First-principles data

beta-CsSnI3 | r²SCAN+rVV10 | ΔE_f -1.05 eV atom⁻¹
SrGe2O5 in #64 | DFT (r2SCAN) | ΔE_f -2.24 eV atom⁻¹
RbLiTiTe3 in P21/m | r²SCAN+rVV10 | ΔE_f -1.03 eV atom⁻¹
Rb2RhF5 in #123 | DFT (r2SCAN) | ΔE_f -2.48 eV atom⁻¹
BaEuCu2Se2F2 in #99 | DFT (r2SCAN) | ΔE_f -2.22 eV atom⁻¹
SrPd4SbAs2 in P4/mmm | DFT (r2SCAN) | ΔE_f -0.67 eV atom⁻¹
NbPt12In3 in #123 | DFT (r2SCAN) | ΔE_f -0.54 eV atom⁻¹
Cr2Ni9Zn in #123 | DFT (r2SCAN) | ΔE_f -0.03 eV atom⁻¹
CaTi2O(PO4)2 in #62 | r²SCAN+U | ΔE_f -3.03 eV atom⁻¹
FeTc3O12 in #161 | DFT (r2SCAN) | ΔE_f -1.47 eV atom⁻¹
TiRuAl2 in #216 | DFT (r2SCAN) | ΔE_f -0.63 eV atom⁻¹
Sr2Rh3IrGe4 in #115 | DFT (r2SCAN) | ΔE_f -0.82 eV atom⁻¹